- YScIrZn in F-43m, cubic: DFT-HSE06 density of states within about 0.2 eV of the Fermi energy 0.482 states/eV per atom, mean Fermi velocity ⟨v_F⟩ 6.461 10⁵ m/s, polycrystalline shear modulus in the Voigt-Reuss-Hill approximation 34.69 GPa, modulus of elasticity (Hill average) 94.23 GPa, C11 158.6 GPa, C12 86.56 GPa
- Cu2GaBiO6 in R3: PBEsol+DMFT computed band gap E_g 0.00 eV
- MgZnGeS4 in I-4, tetragonal, +2.4% uniaxial strain along [110], other dimensions held: DFT-HSE06 computed band gap E_g 3.38 eV
- MgZrF6 in Fm-3m, cubic: mBEEF computed E_g^dir 7.542 eV
- Ta8AlGaGe2 in P422, tetragonal, +2.4% biaxial strain in the (001) plane: DFT-r2SCAN frequency of the lowest Γ-point optical mode (negative values denote imaginary frequencies) 88.85 1/cm
- Ga7P3As3Sb in R3m, +2.4% uniaxial strain along [0001], other dimensions held: MACE-MPA-0 (machine-learned potential) strain energy 5.310 meV per atom, uniaxial stress (tension positive) 2.982 GPa
- Pb2SeTe in P-6m2: PET-MAD-S 1.6 (machine-learned potential) formation energy per atom -0.44 eV per atom
- SrCaO2 in P4/mmm, tetragonal, 1 + 1 superlattice: PET-MAD-S 1.6 (machine-learned potential) volume per atom 15.7 Å^3/atom
- V4MoAl in P4/mmm, at 2 GPa: HISS (remark: without LO-TO splitting) top zone-centre optical mode 360 1/cm
- PoAlGaS4 in I-4, tetragonal: DFT-PBEsol hole conductivity effective mass (directional harmonic mean) 0.749 m0, polycrystalline shear modulus in the Voigt-Reuss-Hill approximation 21.19 GPa, modulus of elasticity (Hill average) 47.81 GPa, Γ-point frequency of the computational cell's topmost phonon branch 463.1 1/cm, ΔE_mix vs. I4/m PoAl2S4 and I4/m PoGa2S4 1.564 meV per atom, Poisson's ratio (Voigt–Reuss–Hill average) 0.128
- FeCo5Ge2 in I4/mmm: DFT-PBEsol computed band gap E_g 0.00 eV
- body-centered cubic V, +1.5% uniaxial strain along [111]: DFT (LDA) (remark: doubtful: the average over energy may be far from the value at the Fermi level itself, and can even change the other way) density of states within about 0.2 eV of the Fermi energy 1.807 states/eV per atom
- CoPtH6 in R-3: DFT-HSE06 volume per atom 7.2 Å^3/atom
- Au5Pb in R32, rhombohedral: DFT-PBEsol incompressibility 131 GPa
- pyrite-type PdSe2, +0.75% biaxial strain in the (001) plane: PET-OMAD-S (machine-learned potential) strain energy 0.524 meV per atom, ⟨σ_∥⟩ (tension positive) 0.612 GPa
- RuB2 in Pmmn: PBEsol+DMFT largest screened d-shell local moment in the paramagnetic phase 0.040 μB, largest instantaneous d-electron local moment 1.502 μB, QP mass enhancement 1.071
- SrMgAuGa in R3m, rhombohedral: MACE-MPA-0 (machine-learned potential) incompressibility 26 GPa
- AgHTe in P21/m, monoclinic: DFT-PBEsol (remark: without LO-TO splitting) top zone-centre optical mode 1535 1/cm
- RuCoAl2 in Fm-3m, cubic: LDA (VWN) density of states within about 0.2 eV of the Fermi energy 0.606 states/eV per atom, mean Fermi velocity ⟨v_F⟩ 4.382 10⁵ m/s
- Na2AcYSe4 in P2/m, monoclinic: DD-RSH-CAM computed band gap E_g 3.37 eV
- NbRhCo4 in F-43m: DFT-HSE06 (remark: doubtful: the run may have ended in a false, metastable or unconverged electronic or spin state) frequency of the lowest Γ-point optical mode (negative values denote imaginary frequencies) -332.8 1/cm
- Mg5Se3Te2 in Imm2, orthorhombic: PET-OMAD-S (machine-learned potential) polycrystalline shear modulus in the Voigt-Reuss-Hill approximation 12.48 GPa, modulus of elasticity (Hill average) 33.92 GPa, Poisson's ratio (Voigt–Reuss–Hill average) 0.359, polycrystalline longitudinal elastic wave velocity v_l 4.002 km/s, S-wave velocity of the polycrystalline material 1.878 km/s, Debye temperature from elastic wave velocities 205.3 K
- In2Ga5Sb7 in I-4m2, tetragonal: TM (remark: doubtful: it includes the strain energy of another functional's geometry) formation energy per atom -0.05 eV per atom
- Y2InSc3O6 in C2/m, monoclinic: DFT-HSE06 formation energy per atom -2.59 eV per atom
- Y2Se2Te in Immm, orthorhombic: DFT-HSE06 computed band gap E_g 2.21 eV
- AlB5P5As in Pm, monoclinic: DFT-HSE06 (remark: doubtful: it includes the strain energy of another functional's geometry) formation energy per atom -0.26 eV per atom
- Ca2BiNbO6 in R-3, rhombohedral: DFT-HSE06 computed band gap E_g 3.12 eV
- CoNi5Mg2C2 in I4/mmm: DFT-r2SCAN (remark: doubtful: the cells may be in different spin or electronic states, so their differences needn't come from the stated change) volume per atom 10.8 Å^3/atom
- Sc2ZrIn in P4/mmm, tetragonal, +1% biaxial strain in the (001) plane: DFT-PBEsol (remark: without LO-TO splitting) top zone-centre optical mode 214 1/cm
- Rb3Sc3TeSe5 in Cm, monoclinic: PET-MAD-S 1.6 (machine-learned potential) incompressibility 40 GPa
- GeSi3 in R3m, rhombohedral: r2SCAN50 computed E_g^dir 4.092 eV
- Pd9InSb2 in P-3m1, trigonal, +6.75% shear strain between [0001] and [1-100]: SevenNet-0 (machine-learned potential) frequency of the lowest Γ-point optical mode (negative values denote imaginary frequencies) 25.87 1/cm